Simulation summary

r2SCAN+rVV10 gives a C atom (in C2H5; bonded to 2 H and C, and to 2 Cu of the surface) of the adsorbed product of the step ZnEt* → Zn* + Et* (earlier: ZnEt2 dissociates at its bond to Et) on pristine Cu(111) (coverage = 1.14/nm2) (remark: the product may have lower forms) a shortest bond length C-H of 1.10 Å, a longest bond length C-H of 1.11 Å, a bond length C-C of 1.53 Å, a shortest bond length C-Cu (to the surface) of 2.14 Å, a longest bond length C-Cu (to the surface) of 2.22 Å and a height above the adsorbate-free surface's top heavy atom of 1.9 Å.
r2SCAN+rVV10 predicts that a C atom (in C4H10Al; bonded to 3 H and C; 2.5 Å above the adsorbate-free surface's top heavy atom) of reacted AlEt3 (split into C4H10Al (on Ga and O) and C2H5 (on Ga)) on bare (010)-oriented β-Ga2O3 surface (coverage = 0.73/nm2) (remark: the surface is metastable, as it has a lower form; other products may be lower) has a shortest bond length C-H of 1.09 Å, a longest bond length C-H of 1.10 Å and a bond length C-C of 1.54 Å.
r2SCAN+rVV10 predicts that a C atom (in C2H6Al; bonded to 3 H and Al) of reacted AlHMe2 (split into C2H6Al (on Si and Ti) and H (on Si and Ti)) on clean (001)-oriented C54 TiSi2 surface (coverage = 0.64/nm2) (remark: the thin slab distorts; the surface is metastable, as it has a lower form; other products may be lower) has a shortest bond length C-H of 1.09 Å, a longest bond length C-H of 1.11 Å, a bond length C-Al of 1.99 Å and a height above the adsorbate-free surface's top heavy atom of 2.8 Å.
r2SCAN+rVV10 predicts that a C atom (bonded to 3 H and C, and to Ru of the surface) of intact adsorbed W(NtBu)2(NMe2)2 on pristine Ru(0001) (coverage = 0.63/nm2) (remark: partly dissociated, with a bond stretched by over 18%; at best metastable, as a reacted form is lower) has a shortest bond length C-H of 1.09 Å, a longest bond length C-H of 1.13 Å, a bond length C-C of 1.52 Å, a bond length C-Ru (to the surface) of 2.59 Å and a height above the adsorbate-free surface's top heavy atom of 2.6 Å.
r2SCAN+rVV10 predicts that a C atom (in C3H9Pt; bonded to 3 H and Pt; C-Pt 2.20 Å) of reacted Pt(MeCp)Me3 (split into C3H9Pt (on Al) and C6H7 (on Al)) on pristine Al(111) (coverage = 0.91/nm2) (remark: other products may be lower) has a shortest bond length C-H of 1.09 Å, a longest bond length C-H of 1.10 Å and a height above the adsorbate-free surface's top heavy atom of 2.7 Å.
r2SCAN+rVV10 gives a C atom (bonded to 3 H and Si; one of 3 alike) of intact adsorbed SiMe3F on pristine Mo(110) (coverage = 0.89/nm2) (remark: at best metastable, as a reacted form is lower) a shortest bond length C-H of 1.09 Å, a longest bond length C-H of 1.10 Å, a bond length C-Si of 1.85 Å and a height above the adsorbate-free surface's top heavy atom of 3.7 Å.
r2SCAN+rVV10 predicts that a C atom (in C2H6Ga; bonded to 3 H and Ga; one of 2 alike) of reacted GaMe3 (split into C2H6Ga (on As) and CH3 (on Ga)) on clean In0.5Ga0.5As(110) slab (coverage = 0.69/nm2) (remark: the alloy is an ordered stand-in; other products may be lower) has a shortest bond length C-H of 1.09 Å, a longest bond length C-H of 1.10 Å, a bond length C-Ga of 1.95 Å and a height above the adsorbate-free surface's top heavy atom of 1.8 Å.
r2SCAN+rVV10 gives a C atom (in C4H12NSi; bonded to 2 H, N and C; one of 2 alike) of the adsorbed product of the step O-H* + SiH2(NEt2)2 → O-SiH2(NEt2)* + HNEt2 on hydroxylated w-ZnO(10-10), 3.0 OH_t + 3.0 OH_b + 3.0 H2O per nm² (coverage = 0.75/nm2) (remark: the product may have lower forms) a shortest bond length C-H of 1.09 Å, a longest bond length C-H of 1.10 Å, a bond length C-N of 1.46 Å, a bond length C-C of 1.52 Å and a height above the adsorbate-free surface's top heavy atom of 1.8 Å.